Crystal & Case & Theory & Remark & Equilibrium defect charge for any Fermi-level position within the band gap of monolayer WS2 [e] \\
\hline
O dangling bond (backed by two Hf) near the interface of amorphous HfO2 on monolayer WS2 & in the amorphous HfO2, 1.4 Å away from interface 2 & r2SCAN+rVV10 & one site in one model; shallow levels aren't counted & -1 \\